Calculated properties

crystal  space group  case  functional  remark  result  experimental value
ZnZr4C2Sb  P-6m2  -  MACE-MPA-0 (machine-learned potential)  -  compression modulus 119 GPa  -
Te2P2S  R-3m  -  BEEF-vdW  -  C13 10.50 GPa; C33 27.11 GPa; C44 8.95 GPa; ν (Hill average) 0.224  -
Ca2SrSb2  P-3m1  -  N12-SX  -  calculated bandgap 1.7 eV  -
BiAuS2  R-3m  -  r2SCAN+D4  -  reciprocal of the direction-averaged inverse hole effective mass 0.584 m0  -
MgPdSrBa  R3m  -  DFT-PBEsol  -  product of resistivity and electron mean free path in the ab plane 28.16 10⁻¹⁶ Ω m²; product of resistivity and electron mean free path along the c direction 37.14 10⁻¹⁶ Ω m²; ν (Hill average) 0.360; longitudinal acoustic velocity (polycrystalline average) 2.579 km s⁻¹; polycrystalline shear wave velocity 1.205 km s⁻¹; Debye temperature derived from elastic moduli 121.8 K  -
InCuTeS  Cc  -  DFT-PBEsol  -  average distance between S and its 4 nearest neighbours 2.396 Å; average distance between Te and its 4 nearest neighbours 2.685 Å  -
VZrGe  P4/nmm  -  DFT-HSE06  -  C33 327.4 GPa; C44 103.2 GPa; ν (Hill average) 0.273  -
ordered In0.2Al0.8N  Imm2  -  LAK  doubtful: it includes the strain energy of another functional's geometry  ΔHf -1.3 eV/atom  -
Sn2Si3Ge3  Cm  -  DFT-r2SCAN  -  ρ 4.579 g cm⁻³; average distance from each atom to its closest neighbor 2.462 Å; cell length a 15.23 Å; b lattice parameter 4.088 Å; cell length c 7.094 Å; β (conventional cell) 117.6 degrees  -
Ag2SiS3  Cc  under uniaxial strain of -2% in the [010] direction  DFT-PBEsol  without LO-TO splitting  highest phonon wavenumber at q = 0 (without LO–TO splitting) 564 cm-1  -
Ba2AlTaO6  Fm-3m  -  DFT-PBEsol  -  frequency of the lowest Γ-point optical mode (negative values denote imaginary frequencies) 135.1 cm-1  -
Au5YAs  P4/mmm  -  revTPSS  -  DOS within ~0.2 eV of EF 0.427 states/eV per atom  -
CuHg2AlSe4  I-4  -  GW (G0W0@HSE06)  -  calculated bandgap 0.7 eV  -
ordered Hg0.2Cd0.8Se  I-4  -  HSEsol  -  calculated bandgap 1.0 eV  -
VF2Cl2  P2/c  at p = 3 GPa  optB88-vdW+SOC  -  DOS within ~0.2 eV of EF 0.658 states/eV per atom; largest local magnetic moment (spin contribution) 1.023 μ_B; largest orbital moment magnitude on any atom 0.054 μ_B  -
chalcopyrite SnMgAs2  I-42d  -  DFT-PBEsol  -  ΔHf -0.3 eV/atom  -
PbAg2MgSe4  I-42m  -  DFT-HSE06  doubtful  calculated Eg^dir 0.279 eV  -
HgCs2F5  P4/mmm  -  HSE12  without LO-TO splitting  highest phonon wavenumber at q = 0 (without LO–TO splitting) 452 cm-1  -
TaRbSI4  C2  -  HSE06+D3  -  calculated bandgap 2.3 eV  -
SnSrO3  R-3  -  r2SCAN+D3(BJ)  -  calculated bandgap 3.5 eV  SnSrO3 (Pnma): band gap 4.0 eV (approximate value)
Cd6Se5S  P31m  -  DFT-r2SCAN  -  mean phonon thermal conductivity κph at a temperature of 300 K 7.141 W/(m K); in-plane (⊥ c) lattice thermal conductivity at 300 K 6.931 W/(m K); κL along the c axis at 300 K 7.562 W/(m K); average lattice thermal conductivity of the isotopically pure crystal at 300 K 7.294 W/(m K)  -
FeV2NbTi2  C2/m  -  MS1  -  DOS within ~0.4 eV of EF 0.941 states/eV per atom; energy of mixing ΔE_mix (reference states: Ti2V3Fe and Ti2Nb3Fe, both in space group R-3m) 23.86 meV per atom  -
PtCuCaSi2  I-4m2  +1.2% (001) biaxial strain  DFT-HSE06  without LO-TO splitting  highest phonon wavenumber at q = 0 (without LO–TO splitting) 391 cm-1  -
SrAlInSnO6  R3  -1% biaxial strain in the (11-20) plane  DFT-PBEsol  without LO-TO splitting  highest phonon wavenumber at q = 0 (without LO–TO splitting) 591 cm-1  -
Ta2TiSnS8  P-1  -  rVV10  -  compression modulus 37 GPa  -
VZnO3  Cmcm  -  r2SCAN+D3(BJ)-ATM  -  magnetic moment 0.2 μ_B/atom  -
Cs2MnF2Cl4  I4/mmm  -  WC  -  ΔHf -1.9 eV/atom  -
GeGaAsS  P3m1  -  PET-OMAD-S+D3(BJ) (machine-learned potential)  -  ΔHf -0.3 eV/atom  -
Zn2Pt  P-3m1  -  DFT-HSE06  -  V/N 15 Å3/atom  -
ZnScAsO  P4/nmm  -  DFT-r2SCAN  -  effective mass of electrons 1.61 m0  -
NaIF6  R-3  -  DFT-r2SCAN  -  V/N 16 Å3/atom  -
KNa2Au3P2  R-3m  -  DFT-r2SCAN  -  V/N 23 Å3/atom  -